Simulation summary

diamond cubic silicon, F_i-Zn_Si pair, charge +1, C1 symmetry, local vibrational mode: the only one, mainly a stretch of Si-F; r²SCAN (remark: a nearby empty level may soften the modes too much); harmonic wavenumber: 759 cm-1; harmonic wavenumber (64-site cell, one k-point): 755 cm-1; harmonic wavenumber (³⁰Si in place of ²⁸Si at a Si 1.64 Å from the defect's F): 750 cm-1
hydroxylated monoclinic HfO2(-111), with 2.3 terminal OH and 2.3 bridging OH per nm², band of the rock of CH3 bonded to Si (mixed with the antisymmetric Si-C stretch of CH3 bonded to Si; the 3rd highest in wavenumber of 3 such; 3 modes per cell) at the reacting site after the step O-H* + SiMe3(NMe2) → O-SiMe3* + HNMe2, 1.3 nm² cell; rev-vdW-DF2 (remark: such values missed their lab check in r2SCAN+rVV10; the product may have lower forms); harmonic wavenumber (intensity-weighted mean): 665 cm-1
a-SiO2 with 4.1 surface OH sites per nm², band of the torsion of CH3 bonded to C (mixed with the skeletal bend at Hf bonded to three N and O; 2 modes per cell) at the reacting site after the step O-H* + Hf(NEtMe)4 → O-Hf(NEtMe)3* + HNEtMe, 1.5 nm² per periodic cell; rev-vdW-DF2 (remark: such values missed their lab check in r2SCAN+rVV10; one small patch, and a learned potential made the glass; the product may have lower forms; less sure, as it couples to atoms that were held); harmonic wavenumber (intensity-weighted mean): 303 cm-1
hydroxylated α-Al2O3(0001), with 15.3 bridging OH per nm², band of the O-H stretch of hydrogen-bonded OH bonded to two Al (the 4th highest in wavenumber of 4 such; one mode per cell) at the reacting site before the step O-H* + O-MoF5* → (O)2MoF4* + HF (earlier: MoF6 binds at O-H and loses F as HF), 1.4 nm² cell; r2SCAN+rVV10 (remark: such values missed their lab check in r2SCAN+rVV10); harmonic wavenumber: 3595 cm-1; harmonic wavenumber with D in place of H: 2617 cm-1
β-Si3N4(0001) with 6.0 NH2 and 6.0 NH per nm², band of the rock of NH2 bonded to Si (the lower in wavenumber of 2 such; one mode per cell) at the reacting site after the step N-MoF5* + NH3 → N-MoF4(NH2)* + HF (earlier: MoF6 binds at N-H and loses F as HF; one surface proton had also moved), 1.5 nm² cell; rev-vdW-DF2 (remark: such values missed their lab check in r2SCAN+rVV10; the product may have lower forms; less sure, as it couples to atoms that were held); harmonic wavenumber: 750 cm-1
4H-SiC (P63mc), Si on C's site next to interstitial H, 4H polytype, charge -1, Cs symmetry, local vibrational mode: the 3rd highest of 3; PBEsol at r2SCAN's lattice; harmonic wavenumber: 1282 cm-1
gaseous AlI2⁻, singlet, anion of: aluminium diiodide; ωB97X-D3(BJ); harmonic wavenumber (mode 1 of 3 in ascending order): 64 cm-1; harmonic wavenumber (mode 2 of 3 in ascending order): 245 cm-1; harmonic wavenumber (mode 3 of 3 in ascending order): 266 cm-1
ordered Hf0.5Zr0.5O2 (Pc, monoclinic), H_i-Sc_Hf pair, polar orthorhombic phase, Hf and Zr in alternate (001) planes, charge -2, C1 symmetry, local vibrational mode: the highest of 3; HSE06 at r2SCAN's lattice; harmonic wavenumber: 1542 cm-1